Q: What does r2SCAN+rVV10 give for HCN adsorbed on silanol-terminated α-cristobalite SiO2(101), 4.9 single (non-geminal) silanols per nm² (non-dissociative adsorption, θ = 0.61 nm⁻²)?
A: The O-H(surf)···N hydrogen bond length (shortest, H···N) is 1.87 Å, the largest change in d(C–H) from the free to the adsorbed molecule is 0.012 Å and the largest change in d(C–N) from the free to the adsorbed molecule is -0.001 Å.